Simulation summary

- Ta2RhNiCu2Al2 (P-4m2): r2SCAN phonon-induced electrical resistivity parallel to the basal plane at 300 K 46.99 μΩ cm, e-ph resistivity at 300 K (I ∥ c) 53.65 μΩ cm, electron-phonon coupling strength λ 0.402, electron mean free path at 300 K 4.668 nm
- LiTaTe2 (P63/mmc): SCAN0 calculated Eg (direct) 1.998 eV
- Co2CdGe2 (P-3m1): SevenNet-l3i5 (machine-learned potential) shear modulus (VRH average) 36.70 GPa, Hill-averaged Young's modulus 100.1 GPa, C11 157.3 GPa, C12 96.11 GPa, C13 71.35 GPa, C33 344.2 GPa
- Al4PAs2Sb (P-42m), -1.2% uniaxial strain along [110]: r2SCAN lowest optical-branch frequency at the BZ center (negative for an imaginary mode) 91.96 cm^-1, mean phonon thermal conductivity κph at a temperature of 300 K 45.45 W/mK, lattice thermal conductivity κ⊥ (normal to c) at 300 K 44.47 W/mK, c-axis lattice thermal conductivity at 300 K 47.43 W/mK, mean κ_lat of the monoisotopic crystal at T = 300 K 46.59 W/mK
- Ge2O (P-3m1): SevenNet-l3i5 (machine-learned potential) (remark: doubtful: it relaxed to a cell whose proportions differ from the given one's by over 8%) lowest optical-branch frequency at the BZ center (negative for an imaginary mode) -297.9 cm^-1
- InAlPAs (P3m1): r2SCAN shear modulus (VRH average) 38.14 GPa, Hill-averaged Young's modulus 97.26 GPa, C11 127.4 GPa, C12 50.14 GPa, C13 35.56 GPa
- NbCu (P4/mmm): PBEsol bulk modulus B 182 GPa
- caesium hexafluorobromate (CsBrF6) (R-3m): LDA ΔEf -1.78 eV atom⁻¹